compound	space group	case	theory	remark	workfunction [eV]	expt.
BaPtSb (barium platinum antimonide)	#187	(11-20) surface plane, 6.9 Å thick layer	r2SCAN	-	3.40	-
TiMoP2 (titanium molybdenum phosphide)	#44	(010) surface plane, 6.6 Å thick layer	PBEsol	-	4.46	-
ordered W0.6Mo0.4 (010) surface	#69	4.5 Å thick layer	PBEsol	-	4.40	-
ordered TiSe0.5S0.5 (100) surface	#44	10.0 Å thick layer	r2SCAN	-	3.70	-
CsCl-type CoSi (110) surface	-	11.7 Å thick layer	PBEsol	-	4.92	CoSi (P213): work function 4.87 eV (polycrystal)
Nb2AsP	Imm2	(010) surface, 6.8 Å film	PBE	-	4.61	-
Cr	-	slab cut parallel to the (001) plane, about 10 Å thick, with manganese in place of the outermost chromium	PBE	doubtful	3.42	-
VB (vanadium boride)	#225	(110) surface plane, 9.1 Å thick layer	PBE	-	4.28	-
In-Sn compound In2Sn	#12	(010) surface plane, 5.0 Å thick layer	PBEsol	-	4.18	-
naquite (FeSi)	-	(001) surface plane, 11.1 Å thick layer	r2SCAN	-	4.34	-
Nb-W compound NbW	#65	(100) surface plane, 8.0 Å thick layer	PBEsol	-	3.99	-
Mo2C (molybdenum carbide)	#60	(001) surface plane, 10.4 Å thick layer	PBE	-	3.69	Mo2C (phase not stated): work function 4.74 eV